Within DFT-r2SCAN, a Rh dopant on a Hf site (RhHf) in baddeleyite-type HfO2 (total magnetic moment 0 μB for q = -1 and 1 μB for q = -2) (remark: the host also self-traps holes; such values missed their lab check) is found to have an emission bandwidth at 0 K for hole capture by a center of charge -2 of 0.54 eV.
Be on C's site in 4H-SiC in P63mc (on the quasi-cubic site of C, net spin 0 μB at charge +2 and 1 μB at charge +1, in a metastable form at charge +1) was studied in DD-r²SCAN (remark: it has rearranged away from the named sites; one charge is never the lowest (negative U); such values missed their lab check), where its full width at half maximum of the emission band at 0 K for electron capture at charge +2 equals 0.37 eV and its emission bandwidth at 0 K for hole capture by a center of charge +1 equals 0.39 eV.
Within DD-r²SCAN, a single vacancy complexed with a substitutional Al atom (VSi–AlSi) in Si-I (total magnetic moment 1 μB for q = 0 and 2 μB for q = -1) (remark: the spin is unsure; such values missed their lab check) is found to have a full width at half maximum of the emission band at 0 K for electron capture at charge 0 of 0.07 eV and an emission bandwidth at 0 K for hole capture by a center of charge -1 of 0.04 eV.
A Re dopant on a Si site (ReSi) in beta-Si3N4 in P63/m, #176 (total magnetic moment 1 μB for q = -4 and 2 μB for q = -5, metastable configuration at q = -4) was studied in HISS (remark: one charge is never the lowest (negative U); a lower electronic state was found; an unsure charge correction; such values missed their lab check), where its full width at half maximum of the emission band at 0 K for electron capture at charge -4 equals 0.52 eV and its emission bandwidth at 0 K for hole capture by a center of charge -5 equals 0.51 eV.
Interstitial W (W_i) in wurtzite GaN in P63mc, #186 (total magnetic moment 1 μB for q = +3 and 2 μB for q = +2, metastable configuration at q = +2) was studied in DD-r²SCAN (remark: such values missed their lab check), where its full width at half maximum of the emission band at 0 K for electron capture at charge +3 equals 0.32 eV and its emission bandwidth at 0 K for hole capture by a center of charge +2 equals 0.36 eV.